Relaxed structures from a DFT study of Fe on In's site at the In core of the 30° Shockley partial in InP (F-43m)

They can include metastable forms and reference structures, such as a clean host or a free molecule. Learned potentials proposed many of the starting structures, and made any amorphous part.

The defect in the dipole's cell (FeIn287P288, net moment 3 μB), relaxed in r2SCAN:
576
Lattice="22.3452 -20.4671 0.9988 21.172 20.4671 -0.9253 0 0 16.707" pbc="T T T"
P 13.006 9.791 -0.403
In 27.552 7.219 -0.253
P 27.515 9.776 -0.259
In 15.434 10.635 -0.276
In 29.911 10.638 -0.348
P 15.465 13.196 -0.255
In 17.971 3.839 -0.151
P 17.896 6.391 -0.224
P 25.145 6.375 -0.191
In 20.316 7.229 -0.189
P 20.285 9.785 -0.208
In 22.699 10.629 -0.204
P 22.699 13.186 -0.168
In 17.889 14.047 -0.177
In 25.105 14.035 -0.203
P 22.815 2.969 -0.101
In 25.222 3.82 -0.126
P 17.961 16.605 -0.088
P 25.129 16.591 -0.121
In 20.385 17.47 -0.065
In 15.862 0.443 0.037
In 22.95 0.415 0.034
P 13.524 -0.48 0.139
In 20.708 -2.982 0.175
In 13.55 -3.036 0.292
In 28.023 -2.969 0.258
P 30.531 -7.224 0.398
P 32.97 -3.727 0.392
In 11.178 -6.569 0.48
In 32.946 -6.307 0.495
P 11.228 -4.053 0.491
P 8.739 -7.286 0.614
In 6.347 -3.009 0.733
In 35.407 -2.881 0.829
P 6.391 -0.445 0.869
In 4.056 0.468 0.988
P 42.957 -0.439 1.091
P 35.489 -0.336 1.222
In 40.561 0.425 1.151
P 4.407 3.003 1.24
In 6.859 3.833 1.302
P 6.922 6.389 1.42
In 35.917 3.893 1.513
P 35.973 6.443 1.548
P 9.976 -0.639 1.628
In 9.36 7.206 1.618
P 11.894 2.921 1.718
P 33.579 2.961 1.739
In 31.15 7.286 1.692
P 31.133 9.831 1.725
In 11.796 10.673 1.667
In 14.304 3.827 1.847
P 14.246 6.384 1.766
P 28.763 6.393 1.831
P 16.653 9.79 1.824
In 26.313 10.626 1.837
In 28.82 3.834 1.894
P 21.526 6.378 1.908
In 16.67 7.232 1.854
In 23.938 7.224 1.897
P 23.905 9.78 1.882
In 19.074 10.636 1.88
P 19.091 13.194 1.914
P 26.306 13.183 1.871
In 21.506 14.046 1.931
P 19.186 2.977 1.959
P 26.425 2.971 1.968
In 21.599 3.823 1.976
P 21.564 16.603 2.02
In 23.975 17.468 1.994
P 24.184 -0.44 2.119
In 12.245 0.41 2.142
In 19.352 0.428 2.139
In 26.585 0.418 2.083
Fe 33.517 0.66 2.052
In 21.941 -16.616 2.239
P 16.951 -0.426 2.187
P 31.488 -0.364 2.221
P 19.537 -17.481 2.282
P 22.01 -14.057 2.329
In 24.425 -13.206 2.337
In 22 -6.39 2.341
P 21.935 -3.834 2.267
In 17.105 -2.98 2.3
In 24.35 -2.991 2.278
In 17.204 -13.192 2.388
P 17.205 -10.636 2.421
P 24.452 -10.645 2.371
In 19.613 -9.791 2.372
In 26.872 -9.797 2.418
P 19.587 -7.235 2.357
P 26.871 -7.235 2.391
In 14.754 -6.404 2.445
P 14.711 -3.847 2.407
P 29.271 -3.811 2.375
In 31.702 -2.915 2.449
In 29.294 -6.375 2.467
In 9.963 -3.104 2.474
P 31.728 -10.686 2.565
In 12.377 -9.82 2.56
P 12.358 -7.269 2.605
P 34.162 -7.219 2.604
In 7.535 -6.44 2.712
In 36.593 -6.387 2.815
P 7.56 -3.887 2.772
In 7.823 0.429 2.8
P 36.65 -3.826 2.889
In 39.093 -2.996 3
P 2.968 -0.439 3.096
P 39.312 -0.442 3.2
In 0.578 0.436 3.153
In 36.915 0.419 3.239
P 8.136 2.928 3.375
P 37.122 2.978 3.551
In 10.594 3.725 3.745
In 32.371 3.963 3.749
P 10.586 6.309 3.729
In 34.771 7.267 3.65
P 32.346 6.495 3.776
In 13.003 7.215 3.837
P 13.006 9.788 3.775
In 29.928 10.652 3.828
In 27.556 7.239 3.92
P 27.524 9.795 3.918
In 15.43 10.646 3.9
P 15.451 13.211 3.919
P 15.529 2.971 3.973
P 30.013 2.988 3.981
In 17.956 3.819 4.032
In 25.217 3.823 4.049
P 17.889 6.376 3.955
P 25.152 6.38 3.984
In 20.309 7.224 3.991
P 20.287 9.782 3.969
In 22.702 10.633 3.975
P 22.715 13.193 4.008
In 17.877 14.05 4.001
In 25.125 14.05 3.974
P 22.815 2.971 4.073
P 17.936 16.609 4.095
P 25.19 16.613 4.054
In 20.359 17.468 4.114
P 27.697 -0.462 4.224
P 20.587 -0.436 4.214
In 15.664 0.426 4.239
In 22.983 0.42 4.2
In 30.053 0.419 4.179
P 23.131 -17.474 4.328
In 25.551 -16.613 4.335
In 18.336 -16.619 4.38
P 25.629 -14.056 4.431
In 20.8 -13.205 4.423
P 23.21 -7.242 4.437
In 18.379 -6.395 4.448
P 18.321 -3.84 4.381
P 25.568 -3.848 4.387
In 20.724 -2.989 4.35
In 27.99 -3.002 4.432
P 13.224 -0.436 4.368
P 18.393 -14.058 4.464
In 28.053 -13.21 4.5
P 20.815 -10.645 4.459
P 28.09 -10.648 4.519
In 16.001 -9.801 4.52
In 23.23 -9.799 4.456
P 15.977 -7.248 4.516
In 25.63 -6.403 4.467
In 13.477 -2.987 4.474
P 13.601 -10.657 4.615
In 30.517 -9.8 4.633
P 30.531 -7.227 4.576
P 32.993 -3.761 4.574
In 11.115 -6.361 4.667
In 32.954 -6.337 4.673
P 11.059 -3.769 4.685
P 8.735 -7.261 4.792
In 6.434 -3.002 4.903
In 33.472 0.629 4.936
In 35.445 -2.97 4.987
P 6.736 -0.441 4.994
In 4.289 0.426 5.13
P 35.738 -0.44 5.349
P 42.852 -0.438 5.273
In 40.453 0.432 5.334
P 4.446 2.981 5.407
In 6.884 3.815 5.46
In 35.935 3.881 5.639
P 6.933 6.378 5.583
P 35.967 6.433 5.726
P 33.547 3.054 5.796
In 9.364 7.205 5.787
In 11.797 10.669 5.846
P 11.844 2.887 5.926
P 14.232 6.361 5.949
In 31.147 7.278 5.889
P 31.132 9.825 5.905
In 14.277 3.796 6.037
In 28.802 3.846 6.048
P 28.754 6.4 6.007
In 16.659 7.221 6.029
P 16.648 9.783 5.995
In 26.311 10.62 6.016
P 19.193 2.976 6.134
P 26.412 2.97 6.146
P 21.529 6.376 6.084
In 23.941 7.22 6.074
P 23.903 9.776 6.06
In 19.071 10.631 6.054
P 19.091 13.19 6.083
P 26.299 13.175 6.055
In 21.507 14.046 6.101
P 31.45 -0.389 6.198
In 21.605 3.821 6.155
P 21.57 16.605 6.182
In 23.98 17.477 6.15
P 16.972 -0.436 6.285
P 24.142 -0.448 6.32
In 19.368 0.425 6.276
In 26.528 0.417 6.307
In 21.921 -16.617 6.421
P 19.512 -17.481 6.463
P 21.999 -14.058 6.507
In 24.413 -13.201 6.516
P 24.446 -10.643 6.547
P 19.581 -7.239 6.542
In 21.993 -6.396 6.523
P 14.712 -3.858 6.533
P 21.926 -3.841 6.454
P 29.256 -3.822 6.546
In 17.104 -2.989 6.456
In 24.34 -2.998 6.461
In 17.199 -13.196 6.564
P 17.2 -10.641 6.605
In 19.608 -9.796 6.553
In 26.868 -9.8 6.599
P 26.865 -7.239 6.567
In 14.759 -6.414 6.602
In 29.29 -6.384 6.645
In 31.677 -2.918 6.583
In 12.107 0.402 6.565
P 31.729 -10.688 6.739
In 12.375 -9.828 6.696
P 12.361 -7.279 6.694
P 34.163 -7.226 6.789
In 7.529 -6.455 6.902
In 9.928 -3.104 6.915
In 36.591 -6.388 7.006
P 7.529 -3.907 6.994
P 36.635 -3.825 7.104
In 39.076 -2.984 7.188
P 2.992 -0.426 7.18
In 7.681 0.445 7.227
In 0.591 0.435 7.259
P 39.236 -0.426 7.413
In 36.825 0.468 7.522
P 8.091 2.964 7.577
P 9.934 -0.63 7.74
P 37.074 3.013 7.734
In 34.76 7.273 7.829
In 10.562 3.744 7.942
In 32.369 3.859 7.921
P 10.576 6.323 7.909
P 32.36 6.422 7.944
In 12.998 7.217 8.015
P 13.007 9.789 7.954
In 29.914 10.632 8.007
P 15.559 2.976 8.148
P 29.993 2.997 8.138
P 17.897 6.39 8.13
In 27.55 7.22 8.108
P 20.285 9.785 8.146
P 27.515 9.776 8.099
In 15.433 10.639 8.076
P 15.462 13.202 8.095
In 30.183 0.455 8.249
In 17.973 3.838 8.206
In 25.22 3.818 8.237
P 25.145 6.373 8.166
In 20.317 7.229 8.168
In 22.699 10.629 8.152
P 22.698 13.186 8.186
In 17.887 14.05 8.172
In 25.105 14.034 8.152
P 25.128 16.59 8.233
P 22.814 2.966 8.257
P 17.956 16.608 8.258
In 20.381 17.474 8.285
P 20.538 -0.433 8.404
P 27.789 -0.438 8.368
In 15.865 0.442 8.394
In 22.942 0.413 8.398
P 23.137 -17.477 8.492
In 25.559 -16.617 8.493
In 20.705 -2.986 8.529
P 13.526 -0.48 8.495
In 18.312 -16.622 8.561
P 18.386 -14.061 8.642
P 25.631 -14.059 8.596
In 20.794 -13.208 8.602
P 20.816 -10.649 8.636
In 23.23 -9.8 8.635
P 23.215 -7.243 8.614
In 18.363 -6.391 8.627
In 25.633 -6.398 8.643
P 18.297 -3.834 8.561
P 25.576 -3.841 8.562
In 13.551 -3.036 8.646
In 27.996 -2.984 8.604
In 28.059 -13.224 8.667
P 28.091 -10.659 8.693
In 15.984 -9.799 8.699
P 15.955 -7.241 8.697
P 32.969 -3.744 8.735
P 13.574 -10.636 8.792
In 30.517 -9.805 8.808
P 30.528 -7.233 8.753
In 11.179 -6.571 8.835
In 32.947 -6.324 8.845
P 11.229 -4.054 8.846
P 8.74 -7.291 8.969
In 6.346 -3.01 9.088
In 35.41 -2.925 9.19
P 6.389 -0.445 9.222
In 4.053 0.467 9.338
P 42.928 -0.433 9.429
In 40.524 0.427 9.477
P 35.601 -0.39 9.598
P 4.407 3.001 9.594
In 6.858 3.832 9.656
P 6.922 6.388 9.774
In 35.918 3.885 9.858
P 35.968 6.436 9.902
P 9.975 -0.639 9.983
P 33.516 3.118 10.034
In 9.36 7.205 9.972
In 31.158 7.264 10.044
In 11.794 10.674 10.023
P 11.894 2.921 10.072
P 14.245 6.384 10.122
P 31.137 9.815 10.076
In 14.305 3.827 10.201
P 28.769 6.381 10.186
In 16.67 7.234 10.207
P 16.652 9.792 10.176
P 23.906 9.778 10.238
In 19.073 10.638 10.232
In 26.315 10.624 10.195
P 26.306 13.181 10.226
P 19.19 2.977 10.316
P 26.435 2.966 10.327
In 21.605 3.821 10.338
In 28.835 3.821 10.261
P 21.529 6.377 10.264
In 23.942 7.221 10.257
P 19.088 13.197 10.265
In 21.503 14.048 10.282
In 23.972 17.47 10.346
P 31.26 -0.455 10.374
P 21.561 16.607 10.37
P 16.956 -0.426 10.545
P 24.187 -0.442 10.482
In 12.245 0.409 10.497
In 19.359 0.427 10.503
In 26.59 0.413 10.456
P 19.516 -17.483 10.63
In 21.925 -16.622 10.589
P 21.932 -3.837 10.622
In 24.346 -2.994 10.635
P 22.001 -14.063 10.681
In 17.198 -13.194 10.743
In 24.417 -13.213 10.69
P 24.444 -10.654 10.724
In 19.61 -9.794 10.726
P 26.856 -7.25 10.743
P 19.585 -7.238 10.711
In 21.996 -6.392 10.695
P 29.233 -3.843 10.723
In 17.106 -2.98 10.655
In 33.509 0.656 10.697
P 17.202 -10.639 10.774
In 26.864 -9.809 10.772
In 14.754 -6.407 10.799
In 29.278 -6.399 10.821
P 14.712 -3.849 10.761
In 9.963 -3.105 10.828
In 31.652 -2.955 10.764
P 31.727 -10.687 10.919
In 12.378 -9.826 10.914
P 12.359 -7.274 10.959
P 34.161 -7.218 10.961
In 7.536 -6.444 11.067
P 7.56 -3.891 11.126
In 36.596 -6.396 11.175
In 7.821 0.428 11.152
P 36.654 -3.837 11.259
In 39.1 -3.006 11.357
P 2.959 -0.436 11.443
In 0.565 0.436 11.493
P 39.365 -0.457 11.566
In 36.977 0.38 11.666
P 8.136 2.928 11.728
P 37.096 2.961 11.908
In 34.78 7.265 12.013
In 10.593 3.725 12.099
P 10.585 6.31 12.084
P 32.352 6.508 12.145
P 13.005 9.79 12.131
In 32.39 3.979 12.165
In 13.001 7.216 12.191
In 29.935 10.64 12.182
P 15.529 2.971 12.327
P 30.046 2.964 12.336
P 17.889 6.378 12.307
P 25.161 6.374 12.342
In 20.309 7.226 12.344
In 27.568 7.228 12.281
P 20.286 9.784 12.322
P 27.529 9.786 12.273
In 15.43 10.643 12.256
In 22.701 10.635 12.327
P 15.451 13.206 12.279
In 25.123 14.052 12.327
P 22.831 2.97 12.433
In 17.956 3.82 12.386
In 25.237 3.816 12.414
P 22.713 13.195 12.36
In 17.877 14.046 12.357
P 25.188 16.615 12.406
In 30.141 0.389 12.52
P 17.939 16.603 12.453
In 20.359 17.467 12.469
P 27.751 -0.453 12.585
P 20.606 -0.432 12.576
In 15.664 0.426 12.593
In 23.009 0.419 12.574
P 23.123 -17.474 12.676
In 18.314 -16.628 12.733
In 25.545 -16.614 12.686
P 18.325 -3.837 12.736
P 25.569 -3.846 12.741
In 20.728 -2.986 12.707
P 13.223 -0.436 12.722
P 18.389 -14.064 12.817
P 25.627 -14.056 12.783
In 20.796 -13.209 12.776
P 20.814 -10.648 12.812
In 23.228 -9.8 12.809
P 23.21 -7.242 12.791
In 18.382 -6.392 12.803
In 25.63 -6.402 12.821
In 13.477 -2.988 12.827
In 27.99 -2.998 12.789
In 28.052 -13.21 12.853
P 28.091 -10.647 12.872
In 16.004 -9.799 12.875
P 15.979 -7.246 12.87
P 30.534 -7.223 12.928
P 32.988 -3.727 12.91
P 13.606 -10.657 12.971
In 30.519 -9.796 12.987
In 11.115 -6.364 13.02
In 32.952 -6.31 13.021
P 11.059 -3.771 13.038
P 8.737 -7.27 13.145
In 6.432 -3.001 13.254
P 6.731 -0.44 13.345
In 35.458 -2.966 13.362
In 4.283 0.427 13.48
In 33.61 0.651 13.503
P 42.874 -0.441 13.632
In 40.483 0.432 13.705
P 35.86 -0.471 13.809
P 4.443 2.982 13.757
In 6.882 3.816 13.812
P 6.933 6.379 13.937
In 35.96 3.888 14.026
P 35.983 6.441 14.088
In 9.364 7.208 14.141
P 33.573 3.103 14.228
In 11.794 10.681 14.198
P 11.842 2.887 14.279
P 14.231 6.361 14.301
In 31.156 7.274 14.264
P 16.649 9.781 14.35
P 31.136 9.823 14.266
In 14.275 3.797 14.389
In 28.849 3.82 14.418
P 21.529 6.378 14.436
P 28.769 6.382 14.366
In 16.658 7.22 14.382
In 23.942 7.221 14.424
P 23.903 9.777 14.411
In 19.071 10.63 14.408
In 26.312 10.62 14.367
P 19.092 13.189 14.439
P 26.299 13.175 14.406
P 19.194 2.978 14.486
P 26.446 2.967 14.51
In 21.607 3.823 14.505
In 21.507 14.046 14.454
P 21.571 16.604 14.536
In 23.981 17.478 14.504
P 16.974 -0.435 14.638
P 31.502 -0.37 14.601
In 19.37 0.427 14.629
P 24.204 -0.435 14.689
In 26.613 0.416 14.69
P 19.509 -17.478 14.814
In 21.919 -16.615 14.771
P 21.938 -3.832 14.809
In 17.105 -2.987 14.81
In 24.354 -2.988 14.819
P 22.001 -14.057 14.859
In 17.21 -13.188 14.921
In 24.414 -13.198 14.869
P 24.448 -10.64 14.9
In 19.615 -9.789 14.907
P 19.588 -7.232 14.896
P 26.87 -7.234 14.92
In 22.001 -6.388 14.877
P 14.713 -3.856 14.887
P 29.267 -3.813 14.897
In 31.69 -2.902 14.945
In 12.104 0.402 14.917
P 17.208 -10.633 14.96
In 26.87 -9.795 14.952
P 12.362 -7.277 15.047
In 14.76 -6.412 14.956
In 29.294 -6.375 14.996
P 31.729 -10.684 15.093
In 12.377 -9.827 15.05
P 34.157 -7.211 15.141
In 7.529 -6.456 15.252
P 7.528 -3.908 15.345
In 9.927 -3.104 15.267
In 36.592 -6.392 15.368
P 36.641 -3.836 15.473
In 39.081 -2.988 15.548
P 3 -0.427 15.536
In 0.602 0.437 15.62
In 7.679 0.445 15.579
P 39.305 -0.437 15.797
P 8.09 2.965 15.93
In 36.908 0.446 15.957
P 9.931 -0.629 16.092
P 37.104 3.007 16.112
In 34.768 7.286 16.186
In 10.561 3.745 16.295
P 10.576 6.323 16.262
P 32.373 6.43 16.325
In 32.433 3.866 16.381
In 12.997 7.218 16.367
P 15.558 2.977 16.499
P 30.042 3.003 16.523
In 30.339 0.47 16.725
P 23.139 -17.474 16.843
In 25.56 -16.614 16.845
P 20.544 -0.43 16.753
P 27.905 -0.415 16.768
In 18.329 -16.617 16.924
P 25.633 -14.056 16.949
P 18.3 -3.83 16.914
P 25.599 -3.826 16.918
P 18.398 -14.056 16.998
In 20.803 -13.202 16.957
In 28.061 -13.22 17.02
P 28.094 -10.654 17.046
P 20.824 -10.642 16.99
In 23.237 -9.792 16.989
P 23.226 -7.233 16.968
In 18.367 -6.387 16.981
In 25.646 -6.385 16.998
P 13.579 -10.625 17.147
In 15.989 -9.792 17.053
P 15.959 -7.235 17.051
In 30.519 -9.798 17.163
